Q: What does r2SCAN, against HSE06's band edges give for N_{O} in tetragonal BaO2 (space group I4/mmm)?
A: The position of the defect's donor level below E_CBM is 2.55 eV, the deepest defect level measured from the nearest band edge is 1.27 eV, the acceptor ionization energy ΔEA from the valence band edge is 2.73 eV, the classical capture barrier is 0.59 eV and the acceptor-related emission peak energy is 1.61 eV.

Q: What does r2SCAN, against HSE06's band edges give for Cl_{i} in Cd2GeAs4 (space group Pnma)?
A: The position of the defect's donor level below E_CBM is 0.31 eV, the acceptor ionization energy ΔEA from the valence band edge is 0.35 eV and the deepest defect level measured from the nearest band edge is 0.31 eV.